Calculated properties

Ra2TeH2 (I4/mmm), (101) surface, 4.2 Å film by r²SCAN => conduction band minimum below the vacuum level 0.89 eV
RhTeBr (C2/m, #12), isolated sheet, 1 layer by TASK => conduction band minimum below the vacuum level 3.91 eV
Sc2GaAlN4(010) (C2/m, #12), 4.6 Å film by LDA => conduction band minimum below the vacuum level 3.53 eV
zirconium nitride chloride, isolated sheet by GGA-PBEsol => conduction band minimum below the vacuum level 4.69 eV
Mo2SSe2Te (C2/m, #12), isolated sheet, 2 layers by HSEsol => conduction band minimum below the vacuum level 4.49 eV
ordered GeSe0.5Te0.5 (P2_1/m, #11), isolated sheet, 2 layers by LDA => conduction band minimum below the vacuum level 4.13 eV
MgCd3STe3 (R3m), (11-20) surface, 8.9 Å film by HSE => conduction band minimum below the vacuum level 3.65 eV
LaAuIn(010) (Pnma, #62), 9.6 Å film by AM05 => conduction band minimum below the vacuum level 3.14 eV
MgGa2GeN4(100) (I-42m, #121), 9.2 Å film by HSE12 => conduction band minimum below the vacuum level 5.61 eV
niobium oxide arsenate(100) (P4/n, #85), 9.9 Å film by HSE12+SOC => conduction band minimum below the vacuum level 4.76 eV
SrMgH4(010) (Cmc2_1, #36), 6.6 Å film by r²SCAN => conduction band minimum below the vacuum level 2.00 eV
Ba2HfOS3(010) (Immm, #71), 12.4 Å film by GGA-PBEsol => conduction band minimum below the vacuum level 2.92 eV